{"compound": "neutral Ar atom interacting with a neutral Se atom in vacuum", "system": "lowest-lying state found, measured from the free-atom dissociation limit", "method": "scalar-relativistic Hartree-Fock", "remark": "not checked against measurements", "interaction energy (1.1 Å apart) [eV]": 79.63, "interaction energy (1.2 Å apart) [eV]": 52.88, "interaction energy (1.3 Å apart) [eV]": 35.16, "interaction energy (1.4 Å apart) [eV]": 23.56, "interaction energy (1.5 Å apart) [eV]": 15.99, "interaction energy (1.6 Å apart) [eV]": 11.07}
{"compound": "amorphous HfF4", "system": "reaction Hf(acac)2* + F* + Sn(acac)2(g) → Hf(acac)3* + SnF(acac)(g) at a top Hf atom (originally bonded to 6 F), 1.39 nm² cell", "method": "rev-vdW-DF2//r2SCAN+rVV10", "remark": "not checked against measurements; a state may be metastable; crowded by its periodic images; includes a rearrangement of the surface; one site of one small amorphous model", "reaction energy of the ligand's uptake [eV]": 0.27}
{"compound": "clean TiO2 anatase (101)", "system": "ordered monolayer of the amine C12H27N (R-NH2 → RNH2*, R = dodecyl)", "method": "rev-vdW-DF2", "remark": "not checked against measurements; a small difference, which magnifies errors", "reaction energy per added molecule (on going from 2.58 to 3.45 per nm², negative if favourable) [eV]": -1.9, "reaction energy per added molecule (on going from 3.45 to 5.17 per nm², negative if favourable) [eV]": -1.9}
{"compound": "hydrogenated amorphous Si network (H12Si108) in which 10% of the atoms are H", "system": "reaction Si-Si + H2O → Si-OH + H-Si of one molecule with one Si-Si bond, at a 2.35 Å bond chosen as representative, where the Si under attack is bound to 4 Si and the departing Si to 4 Si, the latter's back bonds at 98°, 100° and 102° to the bond", "method": "rev-vdW-DF2 on r2SCAN+rVV10 geometries", "remark": "barely checked against measurements; a learned potential made the glass; other bonds change too; probably about 0.2 eV too low, to judge by coupled cluster on molecules; the highest of 3 saddles", "activation barrier (from the molecule's lowest state beside the bond) [eV]": 0.82}